Calculated properties

Within rev-vdW-DF2, CH adsorbed on Si-terminated Mo5Si3(110) is found to have a shortest C–Si bond length between adsorbate and surface of 1.95 angstrom, a shortest C–Mo bond length between adsorbate and surface of 2.09 angstrom and an intra-adsorbate C–H bond length of 1.10 angstrom. Within HSE06 on r2SCAN geometries, a Zn atom (bonded to 4 O at 1.91 to 2.07 Å) in amorphous phase of InGaZnO4 (270 K/ps quench) (defect-free, melt-quenched sample 6) (remark: such values missed their lab check; a learned potential made the glass) is found to have a ⁶⁷Zn quadrupolar coupling constant C_Q of -15.1 MHz. The band of the up-and-down vibration of H bonded to three W (mixed with the in-plane vibration of H bonded to three W; one mode per cell) at the reacting site before the step Cl* + H* → HCl (earlier: HCl dissociates at a bond to H) on bare tungsten (110) substrate (slab model with a cell area of 1.1 nm²) was studied in PBEsol (remark: such values missed their lab check in r2SCAN+rVV10), where its harmonic frequency ω equals 1225 1/cm. a-InAlZnO_x (In:Al:Zn = 1:1:1) was studied in r²SCAN (remark: a learned potential made the glass; not checked against measurements), where its share of linked metal-oxygen polyhedra that share a corner equals 82 %, its share of linked metal-oxygen polyhedra that share an edge equals 18 % and its share of linked metal-oxygen polyhedra that share a face equals 0 %. Ni_Sn in tetragonal rutile SnO2 (defect charge q = 0, n_def = 1 × 10^20 cm^-3, orientation-averaged) was studied in PBEsol (partly with r2SCAN force constants) + T-matrix and Boltzmann transport (remark: the same calculation in r2SCAN missed its lab check), where its κL (300 K, defect mass perturbation only) equals 35.2 W m-1 K-1 and its lattice thermal conductivity at 300 K with defect scattering from force-constant changes only equals 32.4 W m-1 K-1. Within B2GP-PLYP-D3(BJ)//ωB97X-D3(BJ), gaseous Nb(NMe2)2 (name: bis(dimethylamido)niobium) (remark: the doublet is spin-contaminated, so the true gap may differ much) is found to have a doublet-state electronic energy with respect to the quartet state of 0.27 eV. an isolated slab with 3 metal-atom layers built from bulk ferroelectric Pca21 Hf0.5Zr0.5O2 in the (001) orientation (polar c axis, layer-by-layer Hf/Zr ordering, OH⁻ and H⁺ adsorbed on the positive and negative faces respectively, each at 1 per 26 Å²) was studied in r2SCAN+rVV10 (remark: not checked against measurements; sensitive to the arrangement of H; the k-mesh can miss a band edge), where its IP of the P+ surface equals 6.20 eV, its ionization potential (IP) of the negative polar face equals 6.48 eV, its depth of the conduction band minimum below the vacuum level of the positive polar face equals 2.61 eV, its EA of the negatively polarized surface equals 2.89 eV and its calculated bandgap (counting any surface states) equals 3.59 eV. splitting of CH3C(CH2)(CH3)NH2* into CH3C(CH2)CH3* + NH2* on the mixed nitrogen/titanium-terminated TiN(100) surface was studied in harmonic transition-state theory on RPBE//rev-vdW-DF2, where its log10 of the rate constant of the forward reaction in s⁻¹ at 200 °C equals 6.6, its log10 of the rate constant of the forward reaction in s⁻¹ at 300 °C equals 8.0, its log10 of the rate constant of the forward reaction in s⁻¹ at 400 °C equals 8.9 and its log10 of the backward rate constant in site⁻¹ s⁻¹ at 300 °C and unit coverages equals 5.0. Within DD-PBE0 on HSE06 geometries, the (Cl_C + V_Si) complex in 4H-SiC (P63mc) (4H polytype, charge 0, spin 1/2, on the hexagonal site of C and the quasi-cubic site of Si, about C1 symmetry, nucleus: C with 3 Si at 1.79 to 1.80 Å, 3.37 Å from the atom with the most spin) is found to have an isotropic ¹³C hyperfine coupling constant of 29.7 MHz, a ¹³C anisotropic hyperfine parameter b (A∥ = a + 2b) of 15.4 MHz and an integrated spin magnetization in the atom's Voronoi volume of 0.164 electrons. A Zn atom (bonded to 4 O; 3.52 Å from the defect) at interstitial H (charge +1; as a hydroxyl; nearest metals Ga at 2.3 Å, Zn at 2.6 Å, Ga at 2.7 Å, Zn at 2.9 Å and Zn at 3.1 Å) in Ga-Zn-O in the amorphous phase (Ga:Zn at. ratio 1:5) was studied in r²SCAN (remark: such values missed their lab check; a learned potential made the glass), where its ⁶⁷Zn quadrupolar coupling constant C_Q equals 26.9 MHz and its η (EFG) equals 0.28. Within PBE0-D3(BJ), the gas-phase reaction PH2(tBu) + HF → PH2F + isobutane is found to have an absolute wavenumber of the transition state's imaginary normal mode of 1019 1/cm, a F-H distance of the breaking bond at the TS of 1.363 angstrom, a P-C distance of the breaking bond at the TS of 2.330 angstrom, a TS C-H bond distance (bond being made) of 1.297 angstrom and a TS P-F bond distance (bond being made) of 2.082 angstrom. Within one-shot HSE06 on r2SCAN+rVV10 orbitals and geometries, a free-standing (100) slab of antipolar orthorhombic (Pbca) ZrO2 with 6 cation layers (indexed in a 10.1 × 5.3 × 5.1 Å basis, double-sided NH3 adsorption, 2 per side per 27 Å² cell) (remark: not checked against measurements) is found to have an E_surf (mean of both faces, relative to the crystal and free NH3 at 0 K) of 0.59 J/m^2, an energy with respect to the bulk monoclinic (P21/c) phase and isolated NH3 at 0 K of 218.6 meV per cation, an E(parent bulk) − E(monoclinic P21/c bulk) of 54.5 meV per cation and a mean NH3 uptake energy per molecule, relative to the adsorbate-free film (negative if downhill) of -0.974 eV. splitting of AlH3(N(CH3)3)* into AlH3* and N(CH3)3* on the Al/Ni termination of NiAl(110) was studied in r2SCAN+rVV10//rev-vdW-DF2 (remark: this method puts whole depositions too far uphill), where its energy change of the surface reaction, each species adsorbed on its own equals 0.30 eV. Within r2SCAN+rVV10, the reaction O-H* + SiMe3(NHSiMe3) → O-SiMe3* + SiMe3(NH2) (SiMe3(NHSiMe3) = hexamethyldisilazane) on amorphous HfO2 with 6.7 OH per nm² (1.19 nm² cell) (remark: this method missed its lab check on barriers; a lower path may exist; one patch of a glass that a learned potential made) is found to have a barrier height measured from the adsorbed state of 0.99 eV and a saddle-point energy relative to the isolated reactants of -0.11 eV. The reaction Mo(CO)6 → Mo(CO)5* + CO at a full inhibitor layer of benzenethiol (bound by PhSH + NH2* → C6H5S* + NH3; 3.4 per nm²), less one molecule per cell, on amorphous Si3N4 with 4.3 NH2 and 4.3 NH per nm² (1.16 nm² cell, gas at 10 Pa) was studied in transition-state theory on r2SCAN+rVV10 (remark: not checked against measurements; an unconfirmed saddle; its edge-sharing tetrahedra may be unusually reactive; one patch of a glass that a learned potential made; the slab has a lower form; with estimated vibrations), where its base-10 logarithm of the per-site net rate in s⁻¹ at 150 °C, assuming no competing reactions equals -12.0, its base-10 logarithm of the per-site net rate in s⁻¹ at 250 °C, assuming no competing reactions equals -9.8 and its base-10 logarithm of the per-site net rate in s⁻¹ at 350 °C, assuming no competing reactions equals -8.3. Within PBEsol ΔSCF on r2SCAN+rVV10 geometries, a surface O atom (bonded to 2 Al, and to Hf of the adsorbate; 0.2 Å above the adsorbate-free surface's top heavy atom; one of 2 alike) beside reacted HfCl4 (split into Cl3Hf (on Al and O) and Cl (on Al)) on bare amorphous Al2O3 (coverage 0.90 per nm²) (remark: its lab check passed, but had no case like this; one small patch, and a learned potential made the glass; other products may be lower) is found to have a binding energy Eb of the oxygen 1s level with respect to the vacuum level of the surface without adsorbates (calibrated to one measured line) of 537.34 eV and a ΔBE(O 1s) vs. the substrate peak of 0.45 eV.